DD-PBE0 on HSE06 geometries predicts that a substitutional tantalum impurity at the zirconium site next to a substitutional hafnium impurity at the zirconium site in monoclinic zirconia in P21/c (charge 0, spin 1/2, about C1 symmetry, nucleus: Zr with 7 O at 2.05 to 2.29 Å, 3.44 Å from the atom with the most spin) (remark: hardly checked against measurements for such a metal; the isotropic part lacks core polarization) has a ⁹¹Zr anisotropic hyperfine coupling constant b (A∥ = a + 2b) of 0.69 MHz.